crystal	space group	method	remark	result
Ti2NbV2B6	Cmmm, #65	DFT (r2SCAN)	metallic, and in good metals electrons carry most of the heat	B/G 1.15; longitudinal wave speed c_L 10.1 km/s; transverse sound velocity 6.38 km/s; average acoustic velocity 7.02 km/s; characteristic Debye temperature Θ 983 K; κ_L,min 2.8 W/mK
Ni6PtSb	Fm-3m, #225	DFT (r2SCAN)	-	ΔH_f -0.08 eV/atom